Calculated properties

According to hybrid DFT (HSE06), In3AlN3P in Cm has a calculated energy gap of 1.04 eV. At the rMS-RPBEl level, the (11-20) face of KLi2LuSb2 in P-3m1, no. 164 (6.9 Å thick film) shows an electron affinity χ of 2.44 eV. According to DFT (r2SCAN), MoGaO3 in C2/c (remark: not the ground state) has an electron band mass of 0.40 m0. At the BEEF-vdW level, a Cd-for-In substitution (Cd_In) (site 2 of 2) in KYIn2Cl6 in R3, no. 146 (1 of 6 replaced) shows a total magnetic moment per cell of 1 Bohr magnetons and a maximum local spin moment of 0.365 Bohr magnetons. According to DFT-PBEsol, a neutral Zn-on-Cu antisite (Zn_Cu) (site 2 of 3) in Ca2Cu4ZnSi3 in P-4m2, no. 115 (30-atom host supercell, chemical potentials taken from the elemental phases) has a formation energy of 0.08 eV. According to SCAN, a neutral Pb interstitial in Pb4CdS5 in Immm (30-atom cell, from the pure elements) (remark: doubtful: it includes the strain energy of another functional's geometry) has a formation energy of 2.02 eV. At the N12 level, a sheet of PbCdBr2I2 in C2/m, no. 12 (1-layer) shows a calculated energy gap of 2.65 eV. According to hybrid DFT (HSE06), a neutral missing As atom (v_As) (site 2 of 2) in TaNbAsP in Pc, no. 7 (32-atom host supercell, chemical potentials taken from the elemental phases) (remark: doubtful: it includes the strain energy of another functional's geometry) has a formation energy of 4.35 eV. According to hybrid DFT (HSE06), Ag12In6Sn in R-3, no. 148 has an electronic DOS in a window of about ±0.4 eV centered on the Fermi energy of 0.279 states/eV per atom. According to mBEEF, the (10-11) surface of NiCu2 in P-3m1 (10.2 Å film) has a work function Φ of 4.95 eV. According to MS-B86bl, the (11-20) face of SrPtSb in P-6m2, no. 187 (4.5 Å thick film) (remark: doubtful) has an electronic DOS in a window of about ±0.2 eV centered on the Fermi energy of 0.789 states/eV per atom. According to PET-OMat-S (machine-learned potential), Ti8Cd2CuAg in Pmm2, no. 25 (remark: doubtful: it relaxed to a cell whose proportions differ from the given one's by over 8%) has a VRH shear modulus G of 34.79 GPa, an isotropic Young's modulus in the Voigt–Reuss–Hill (VRH) scheme of 93.34 GPa, a highest Γ-point phonon frequency of the simulation cell of 283.1 1/cm, an enthalpy of mixing ΔH_mix from the Pmmn end members Ti4CdAg and Ti4CdCu of 2.989 meV/atom, an isotropic Poisson ratio (VRH) of 0.342 and a speed of sound (longitudinal, polycrystalline) of 4.831 km s⁻¹. According to DFT (r2SCAN), an Al-for-B substitution (Al_B) in CuBO2 in I-42d, no. 122 (1 of 10 replaced) has a ΔE_sub of -1.87 eV. According to DFT (r2SCAN), the (110) surface of Fe5Pt2Pd2Ni in P4mm (3.7 Å film) has an E_surf of 2.09 J/m². According to DFT-PBEsol, a Cd-for-Au substitution (Cd_Au) in LaPdAuIn in R3m, no. 160 (1 of 8 replaced) has a ΔE_sub of 0.66 eV. At the rVV10 level, a sheet of CoTeS in P3m1, no. 156 (1-layer) (remark: doubtful) shows a work function Φ of 4.53 eV. According to TASK, the (001) face of TlCl in Fm-3m, no. 225 (15.8 Å thick film) has a calculated minimum direct band gap of 4.621 eV. In the lab, bulk TlCl (Pm-3m) shows a smallest direct gap of 3.42 eV. At the optPBE-vdW level, the (11-20) surface of Ti4SiC2Sb in P-6m2 (4.7 Å film) (remark: doubtful: it includes the strain energy of another functional's geometry) shows an E_surf of 2.02 J/m². At the hybrid DFT (HSE06) level, the (100) face of Ni5Sn in Cmmm, no. 65 (7.3 Å thick film) (remark: doubtful: the run may have ended in a false, metastable or unconverged electronic or spin state) shows a work function Φ of 4.59 eV. According to hybrid DFT (HSE06), a Pb-for-Ge substitution (Pb_Ge) in Pd6Ge2As in P31m, no. 157 (1 of 12 replaced) has a ΔE_sub of 0.85 eV. At the r2SCAN+D3(BJ) level, a sheet of Ta2Mo3S10 in Cm, no. 8 (thickness of 2 layers) shows an avg. NN distance rNN of 2.415 angstrom, a distance between the outermost atomic planes of 9.166 angstrom and a mean interlayer distance of 6.045 angstrom. According to MACE-MPA-0+D3(BJ) (machine-learned potential), a sheet of SiAsS in P-1, no. 2 (1-layer) has a formation energy from the elements of -0.22 eV atom⁻¹. According to rev-vdW-DF2, the (11-20) face of HfZr2TiN4 in P3m1, no. 156 (6.2 Å thick film) has a work function Φ of 3.83 eV. According to DFT (r2SCAN), the (001) face of ZnSb2 in P4_32_12, no. 96 (10.5 Å thick film) has an ionization potential (IP) of 4.61 eV.